Simulation summary

compound; case; functional; remark; result
beta-Si₃N₄ (0001) (clean surface); "surface Si atom (bonded to 3 N, and to O of the adsorbate; 0.2 Å below the adsorbate-free surface's top heavy atom) beside intact adsorbed O2, coverage = 0.67/nm2"; r2SCAN+rVV10; "the surface is metastable, as it has a lower form; at best metastable, as a reacted form is lower"; "shortest Si-N bond distance 1.63 angstrom; Si-N bond length (max) 1.83 angstrom; length of the Si-O bond to the adsorbed species 1.69 angstrom"
clean Ir(111); "Si atom (in C6H18N3Si; bonded to 3 N, and to Ir of the surface) of reacted SiH(NMe2)3 (split into C6H18N3Si (on Ir) and H (on Ir)), coverage = 0.98/nm2"; r2SCAN+rVV10; other products may be lower; "shortest Si-N bond distance 1.73 angstrom; Si-N bond length (max) 1.84 angstrom; length of the Si-Ir bond to the substrate 2.31 angstrom; height relative to the topmost heavy atom of the surface before adsorption 2.2 angstrom"